Simulation summary

Task: estimate the r2SCAN+rVV10//rev-vdW-DF2 result for the elementary step CH3CH2I* → C2H5* + I* on I-covered Ir(111) with 4.8 preadsorbed I atoms per nm² (periodic surface cell of 1.03 square nanometres) (remark: the same calculation in rev-vdW-DF2 missed its lab check on clean surfaces' barriers; further bonds break past the saddle).
Answer: activation energy (Ea) relative to the adsorbed reactant state 0.34 eV, reverse Ea relative to isolated adsorbed products 1.08 eV and TS energy shift, covered minus clean surface, gas-referenced 0.77 eV

Task: estimate the rev-vdW-DF2 result for the reaction Ru(CH2CHCHCH2)(PhEt)* → Ru(CH2CHCHCH)(PhEt)* + H* on Ru(0001) precovered with 0.6 PhEt per nm² (1.59 nm² cell, PhEt: ethylbenzene) (remark: this method missed its lab check on clean surfaces' barriers; a bond is so stretched that an adsorbate may be little more than its pieces).
Answer: activation energy (Ea) relative to the adsorbed reactant state 0.21 eV